Task: estimate the PBE+D4 result for the (100) surface of LuInO3 (space group C2/m) (5.8 Å film) (remark: doubtful: it includes the strain energy of another functional's geometry).
Answer: surface energy 1.06 J/m²

Task: estimate the r2SCAN result for the (100) surface of ZrO2 (space group P42/nmc) (10.8 Å film).
Answer: surface energy 1.26 J/m²
In the lab, ZrO2 (tetragonal, P42/nmc) shows a mean surface energy of 0.9 J/m² (powder, nanostructure, surface enthalpy, nanocrystalline, area from XRD crystallite size, oxide melt solution calorimetry).

Q: What does MACE-MPA-0 (machine-learned potential) give for a GeSnO4(100) slab (space group Cmmm) (9.8 Å thin film)?
A: The surface energy is 1.03 J/m².

Task: estimate the r2SCAN result for the (11-20) surface of InGaAsSb (space group P3m1) (10.7 Å film) (remark: doubtful: it includes the strain energy of another functional's geometry).
Answer: surface energy 0.48 J/m²

Task: estimate the PBEsol result for a VMoO2(10-10) slab (space group P-3m1) (4.7 Å thin film) (remark: doubtful: it includes the strain energy of another functional's geometry).
Answer: surface energy 0.16 J/m²

Q: What does PET-OMAD-S (machine-learned potential) give for a ZnSiN2(11-20) slab (space group R3m) (4.6 Å thin film)?
A: The surface energy is 1.49 J/m².

Q: What does SevenNet-l3i5+D3(BJ) (machine-learned potential) give for an AgAsO2(001) slab (space group C2) (6.3 Å thin film)?
A: The surface energy is 0.49 J/m².

Q: What does PBE give for a Pt2Si3(0001) slab (space group P63/mmc) (6.0 Å thin film) (remark: doubtful: it includes the strain energy of another functional's geometry)?
A: The surface energy is 1.17 J/m².

Q: What does PBE give for a ferroelectric LiTaO3(11-20) slab (space group R3c) (10.3 Å thin film) (remark: doubtful: it includes the strain energy of another functional's geometry)?
A: The surface energy is 1.14 J/m².

Q: What does SevenNet-l3i5 (machine-learned potential) give for a TiSiC2(11-20) slab (space group P3m1) (8.1 Å thin film)?
A: The surface energy is 1.62 J/m².

Task: estimate the PBE+D4 result for a Li4SSe(11-20) slab (space group R-3m) (8.3 Å thin film).
Answer: surface energy 0.61 J/m²

Q: What does r2SCAN give for the (110) surface of TaCo2Al (space group P4/mmm) (3.9 Å film) (remark: doubtful: it includes the strain energy of another functional's geometry)?
A: The surface energy is 2.38 J/m².

Task: estimate the PBE result for a HgZn4Se4Te(100) slab (space group Imm2) (6.3 Å thin film).
Answer: surface energy 0.27 J/m²

Task: estimate the AM05 result for an In2GaSb3(11-20) slab (space group P3m1) (9.0 Å thin film) (remark: doubtful: it includes the strain energy of another functional's geometry).
Answer: surface energy 0.40 J/m²

Task: estimate the PW91 result for a Fe2PtNi9(0001) slab (space group P-3m1) (18.6 Å thin film) (remark: doubtful: it includes the strain energy of another functional's geometry).
Answer: surface energy 2.37 J/m²

Q: What does PET-MAD-S 1.6 (machine-learned potential) give for a Mg2SnSiN4(100) slab (space group I-4) (4.7 Å thin film)?
A: The surface energy is 1.75 J/m².

Task: estimate the MACE-MPA-0 (machine-learned potential) result for a Sr2CuO3(010) slab (space group Immm) (6.0 Å thin film).
Answer: surface energy 1.03 J/m²

Q: What does LDA give for a Ru3Ga(100) slab (space group I4/mmm) (5.6 Å thin film) (remark: doubtful: it includes the strain energy of another functional's geometry)?
A: The surface energy is 2.93 J/m².

Q: What does LAK give for a GaAlP2(11-20) slab (space group R3m) (5.8 Å thin film) (remark: doubtful: it includes the strain energy of another functional's geometry)?
A: The surface energy is 1.06 J/m².

Task: estimate the PBE+SOC result for the (001) surface of SnC (space group Fm-3m) (11.9 Å film) (remark: doubtful: it includes the strain energy of another functional's geometry).
Answer: surface energy 0.61 J/m²

Task: estimate the r2SCAN result for a WMoSi4(100) slab (space group Cmmm) (9.1 Å thin film) (remark: doubtful: it includes the strain energy of another functional's geometry).
Answer: surface energy 2.34 J/m²

Task: estimate the SevenNet-0 (machine-learned potential) result for the (11-20) surface of GaAlN2 (space group P3m1) (4.8 Å film).
Answer: surface energy 1.94 J/m²

Q: What does SCAN give for a CsVBr3(11-20) slab (space group P63/mmc) (7.5 Å thin film) (remark: not the ground state; doubtful: it includes the strain energy of another functional's geometry)?
A: The surface energy is 0.17 J/m².

Q: What does PET-OMat-S (machine-learned potential) give for the (001) surface of rock-salt YSb (space group Fm-3m) (15.3 Å film)?
A: The surface energy is 0.52 J/m².

Q: What does PBEsol give for a WP(11-20) slab (space group P-6m2) (9.6 Å thin film)?
A: The surface energy is 2.67 J/m².

Task: estimate the PET-OMat-S (machine-learned potential) result for a hcp Pt(11-20) slab (space group P63/mmc) (5.5 Å thin film).
Answer: surface energy 1.66 J/m²
Experimentally, Pt (Fm-3m) has a mean surface energy of 2.28 J/m² (polycrystal).

Task: estimate the SCAN result for an anti-CdCl2-type Cs2O(11-20) slab (4.1 Å thin film) (remark: doubtful: it includes the strain energy of another functional's geometry).
Answer: surface energy 0.18 J/m²

Q: What does LDA give for the (010) surface of beta-Ga2Se3 (space group Cc) (18.0 Å film) (remark: doubtful: it includes the strain energy of another functional's geometry)?
A: The surface energy is 0.47 J/m².

Task: estimate the r2SCAN result for a Ba2PdO3(100) slab (space group Immm) (9.7 Å thin film).
Answer: surface energy 1.25 J/m²

Q: What does PET-OMat-S (machine-learned potential) give for the (100) surface of Co2GeSi (space group P21) (13.6 Å film)?
A: The surface energy is 1.40 J/m².

Task: estimate the WC result for a SnGe2SSe2(11-20) slab (space group P3m1) (7.9 Å thin film) (remark: doubtful: it includes the strain energy of another functional's geometry).
Answer: surface energy 0.29 J/m²

Task: estimate the r2SCAN result for the (11-20) surface of Nb2SC MAX phase (space group P63/mmc) (6.5 Å film) (remark: doubtful: it includes the strain energy of another functional's geometry).
Answer: surface energy 2.04 J/m²